{"compound": "Zr2InN", "space_group": "R-3m", "method": "DFT-r2SCAN", "⟨ε2^inter⟩ (800–2500 nm)": 29}
{"compound": "SnTiHf", "space_group": "P6_3/mmc", "method": "DFT-r2SCAN", "⟨ε2^inter⟩ (800–2500 nm)": 46}
{"compound": "PtPd2Sb", "space_group": "P4/mmm", "method": "DFT-r2SCAN", "⟨ε2^inter⟩ (800–2500 nm)": 15}
{"compound": "RuLaGe", "space_group": "P4/nmm", "method": "DFT-r2SCAN", "⟨ε2^inter⟩ (800–2500 nm)": 19}
{"compound": "AlIr2ZrCa", "space_group": "I-4m2", "method": "DFT-r2SCAN", "⟨ε2^inter⟩ (800–2500 nm)": 26}
{"compound": "Sn4Ir3MgLa2", "space_group": "P-4m2", "method": "DFT-r2SCAN", "⟨ε2^inter⟩ (800–2500 nm)": 33}
{"compound": "Sc2C", "space_group": "P-31m", "method": "DFT-r2SCAN", "⟨ε2^inter⟩ (800–2500 nm)": 18}
{"compound": "V2Ru", "space_group": "Cmcm", "method": "DFT-r2SCAN", "⟨ε2^inter⟩ (800–2500 nm)": 47}